{"compound": "Al", "space_group": "Fm-3m", "system": "cleavage fracture on (100) planes, cleaved between atomic layers spaced 1.99 Å apart", "method": "PBEsol on rescaled r2SCAN geometries", "remark": "not checked against measurements", "relaxed work of separation W_sep in the 1×1 surface cell (both surfaces combined) [J/m2]": 2.19, "rigid W_sep (both faces together, unrelaxed) [J/m2]": 2.19, "ideal cleavage strength (rigid separation, estimated at the opening where the r2SCAN stress peaks) [GPa]": 13.8}